Calculated properties

We ran DFT-LDA on a neutral W-site vacancy (v_W) in WVS2Se2 (space group #187) (24-atom supercell) and found that its net spin magnetisation per cell is 0.010 Bohr magnetons, its largest atomic spin magnetic moment is 0.003 Bohr magnetons and its electron spin polarization in an energy window around E_F is -1.79 %.
We ran DFT (PBE) on a Li-on-Zn substitution (Li_Zn) (3-fold site) in Zn2SnGeO6 (space group #146) (Li doping level: 12.5%) and found that its net spin magnetisation per cell is 1 Bohr magnetons and its largest atomic spin magnetic moment is 0.052 Bohr magnetons.